Calculated properties

water-solvated [Sn(C₂H₆O₇P₂)(OH)₂(H₂O)₂] complex, octahedral, singlet, ligand bound by 2 phosphoryl O, protonated at alcohol O and phosphoryl O ×2; ligand, in any protonation state: 1-hydroxyethane-1,1-diphosphonate; ωB97M-V/SMD//B3LYP-D4 with no outer waters; HOMO energy -9.968 eV; LUMO energy (may be a diffuse state) 0.133 eV; continuum solvation energy -207.1 kJ/mol; dipole moment 14.74 D
intermetallic BaAg₂Sn₂ (I4/mmm), r2SCAN structure; DFT-r2SCAN; mean Fermi velocity 9.03 ×10⁵ m/s
CH₂-bridged OSG (SiCOH) with CH₂ at 25% of the bridging sites (modeled as Si₃₂C₁₆O₄₈H₃₂), reaction Si-O + HBr → Si-Br + H-O of one molecule with one Si-O bond, at one 1.62 Å bond picked as typical, with the attacked Si bonded to 4 O, and the leaving O to 2 Si at an angle of 144° to the bond; r2SCAN on r2SCAN+rVV10 geometries (remark: not checked against measurements; the glass is a bond-switching model); energy of the molecule beside the bond before it reacts (relative to the free gas and the empty glass) 0.55 eV
COOH(ads) → CO₂(ads) + H(ads) on the Ni(111) surface; harmonic transition-state theory on r2SCAN+rVV10//rev-vdW-DF2 (remark: the same calculation in rev-vdW-DF2 missed its lab check on barriers); log10 of the forward rate constant in s⁻¹ (200 °C) 4.3; log10 of the forward rate constant in s⁻¹ (300 °C) 5.9; log10 of the forward rate constant in s⁻¹ (400 °C) 7.0; log10 of the backward rate constant in s⁻¹ (300 °C, per site at unit coverages) 2.8